Calculated properties

| Formula | Space group | Case | Theory | Remark | Result |
|---|---|---|---|---|---|
| ordered In₀.₂₅Al₀.₇₅P₀.₅Sb₀.₅ | P3m1 | - | SevenNet-l3i5 (machine-learned potential) | - | lowest zone-centre optic mode frequency (negative when imaginary) 45.98 cm^-1 |
| Al₂GaB₃N₆ | P31m | - | LDA | - | volume per atom 8.1 A^3/atom |
| (010)-oriented PbSnSTe surface | P2₁/m | 4.3 Å thick layer | HSE06 | - | theoretical energy gap 1.81 eV |
| (010)-oriented ordered Mg₀.₄Cd₀.₆Se₀.₄Te₀.₆ surface | Imm2 | 8.9 Å thick layer | r²SCAN | - | CBM depth below vacuum 3.84 eV |
| PtGaSi | P4/nmm | neutral silicon-site vacancy, pure-element reservoirs, 24-atom supercell | PET-MAD-S 1.6 (machine-learned potential) | - | ΔEf 1.01 eV |
| In₄BiTe₂ | I4₁/amd | antimony substituting for bismuth, 1/4 substitution | PBEsol | - | substitutional energy -0.03 eV |
| CdIn₄Sb₄Se | Cm | - | HSE06 | - | theoretical energy gap 0.30 eV |
| ZrO2 | Pca21 | In substituting for Zr, 1 in 8 | r²SCAN | - | substitutional energy 8.08 eV |
| (010)-oriented V₃Cu surface | Cmmm | 9.7 Å thick layer | LDA | - | theoretical energy gap 0.00 eV |
| Cd2Hg2STe3 | Pmm2 | neutral Cd vacancy (next to 2 S and 2 Te), 32-atom cell, from the pure elements | PBEsol | - | ΔEf 2.34 eV |
| Na2ThF6 | P321 | (10-10) surface, 5.2 Å film | r²SCAN+SOC | - | IP 7.89 eV |
| Cd6Se5Te | P31m | - | PET-OMAD-S (machine-learned potential) | - | lowest zone-centre optic mode frequency (negative when imaginary) 30.32 cm^-1 |
| Mg2Ga3AlO8 | R3m | neutral O vacancy (next to 2 Ga and 2 Mg), 28-atom cell, from the pure elements | PBEsol | - | ΔEf 5.33 eV |
| Pt₃Cu₂ | P4/m | neutral copper-site vacancy, 30-atom cell, Pt-rich growth conditions | r²SCAN | - | ΔEf 1.02 eV |
| (100)-oriented Cs₂VOF₅ surface | I4mm | 6.2 Å thick layer | HSE06 | - | IP 9.01 eV |
| MoCu₃Te₄ | P4̄3m | neutral tellurium-site vacancy, supercell of 32 atoms | PBEsol | - | near-Fermi-level density of states (DOS, window half-width ≈ 0.4 eV) 0.622 states/eV per atom |
| ordered In₀.₂₅Ga₀.₇₅Sb | Pmm2 | neutral antisite indium on the gallium sublattice (site 1 of 2), pure-element reservoirs, 32-atom supercell | r²SCAN+rVV10+SOC | doubtful: it includes the strain energy of another functional's geometry | ΔEf 0.06 eV |
| ordered TiIn₀.₅Al₀.₅ | P4/mmm | - | r²SCAN | - | volume per atom 17.5 A^3/atom |
| In₇Te₁₀ | R32 | copper substituting for indium (site 3 of 3), 1/14 substitution | r²SCAN+rVV10+SOC | doubtful: it includes the strain energy of another functional's geometry | substitutional energy 1.44 eV |
| Hf₃S₄Se₂ | P31m | - | r²SCAN+D3(BJ)+SOC | - | me* 0.57 m0 |
| ZrS2 | R-3m | sheet, 2 layers | r²SCAN+D3(BJ) | - | energy of cleavage 0.33 J m⁻² |
| (100)-oriented Mg₂MnSe₃ surface | Imm2 | 8.4 Å thick layer | HSE06 | not the ground state | CBM depth below vacuum 3.17 eV |
| TiNi2Si6 | P-3m1 | Sc substituting for Ti, 1 in 4 | LDA | doubtful: it includes the strain energy of another functional's geometry | substitutional energy -0.29 eV |
| Fe₅Al₃ | Im3̄m | lead substituting for aluminum, 1/12 substitution | PBEsol | - | a 5.682 Å; average distance from the dopant site to its 8 nearest neighbors 2.529 Å; change in average atomic volume 2.722 % |
| SrPdBi₂O₆ | R3 | silicon substituting for bismuth (site 2 of 2), 1/8 substitution | PET-OMat-S+D3(BJ) (machine-learned potential) | - | substitutional energy -2.68 eV |
| MgZr2 | C2/m | (10-11) surface, 10.9 Å film | r²SCAN | - | theoretical energy gap 0.00 eV |
| IrZn₈ | - | (100) film, roughly 8 Å in thickness, a {110} face of the cubic parent, outermost zinc substituted with mercury | HISS+SOC | - | E_vac − EF 4.40 eV |
| Zr5TaN6 | Pm | As substituting for N (next to 1 Ta and 5 Zr), 1 in 12 | r²SCAN+D3(BJ) | - | near-Fermi-level density of states (DOS, window half-width ≈ 0.4 eV) 0.320 states/eV per atom |
| TaPt | Pmma | (110) surface, 9.5 Å film | r²SCAN | - | ⟨dNN⟩ 2.666 Å; height difference between the highest and lowest nuclei in the film 8.143 Å; min. internuclear distance 2.606 Å |
| Ti₃Sn | Pm3̄m | manganese substituting for titanium, 1/24 substitution | HSE06 | - | largest local magnetic moment (spin contribution) 4.396 μB |
| ordered CsKTe₀.₅Se₀.₅ | Imma | - | WC | doubtful: it includes the strain energy of another functional's geometry | mixing energy relative to CsKSe and CsKTe in the P4/nmm structure 8.526 meV atom⁻¹ |
| KGeF2Cl | P21/m | - | optB88-vdW | - | volume per atom 20.8 A^3/atom |